PBE predicts that palladium lead sulfide (Pd<sub>3</sub>Pb<sub>2</sub>S<sub>2</sub>) (Pmna, No. 53) has a net magnetization of 0.00 μB/atom.